{"compound": "Si42C10O64 model of amorphous silicon oxycarbide containing 9 at.% carbon and no hydrogen", "system": "reaction Si-C + CH3OH → Si-OCH3 + H-C of one molecule with one Si-C bond, at one 1.97 Å bond picked for a low product, with the attacked Si bonded to 3 O and 1 C, and the leaving C to 4 Si at angles of 100°, 110° and 111° to the bond, in the product", "method": "r2SCAN+rVV10", "remark": "the glass is a bond-switching model", "Si–C distance (attacked atom to leaving atom) [Å]": 4.49, "d(Si–O) between the attacked atom and the O from the molecule [Å]": 1.61, "O–H distance (O from the molecule, H the transferred atom) [Å]": 5.81, "leaving C–transferred H separation [Å]": 1.10}
{"compound": "non-crystalline SiOCN with 11 atom % H (represented by Si40O40N18C10H14)", "system": "reaction Si-C + HCl → Si-Cl + H-C of one molecule with one Si-C bond, at one 2.03 Å bond picked for a low transition state, with the attacked Si bonded to 1 O, 1 N and 2 C, and the leaving C to 4 Si at angles of 99°, 115° and 116° to the bond, in the product", "method": "r2SCAN+rVV10", "remark": "the glass is a bond-switching model", "Si–C distance (attacked atom to leaving atom) [Å]": 3.43, "d(Si–Cl) between the attacked atom and the Cl from the molecule [Å]": 2.12, "Cl–H distance (Cl from the molecule, H the transferred atom) [Å]": 3.47, "leaving C–transferred H separation [Å]": 1.09}
{"compound": "carbon-bridged OSG (SiCOH) with bridging CH2:O = 1:3 (model Si32C16O48H32)", "system": "reaction Si-C + H2S → Si-SH + H-C of one molecule with one Si-C bond, reaction product from one 1.85 Å bond picked for low TS energy, with 2 O and 2 C on the attacked Si and 2 H and 2 Si on the leaving C, whose other bonds made 106°, 111° and 114° with the reacting bond", "method": "r2SCAN+rVV10", "remark": "the glass is a bond-switching model", "Si–C distance (attacked atom to leaving atom) [Å]": 3.75, "d(Si–S) between the attacked atom and the S from the molecule [Å]": 2.15, "S–H distance (S from the molecule, H the transferred atom) [Å]": 2.51, "leaving C–transferred H separation [Å]": 1.09}
{"compound": "non-crystalline SiBCN with 8 atom % H (represented by Si28B24N54C8H10)", "system": "reaction Si-C + CH3OH → Si-OCH3 + H-C of one molecule with one Si-C bond, reactant complex at a single typical site: bond length 1.9 Å, Si under attack with 2 N and 2 C neighbors, departing C with 2 B and 2 Si neighbors at 95°, 115° and 130° to the bond", "method": "r2SCAN+rVV10", "remark": "the glass is a bond-switching model; other bonds change too", "Si–C distance (attacked atom to leaving atom) [Å]": 1.90, "d(Si–O) between the attacked atom and the O from the molecule [Å]": 5.28, "O–H distance (O from the molecule, H the transferred atom) [Å]": 1.01, "leaving C–transferred H separation [Å]": 4.53}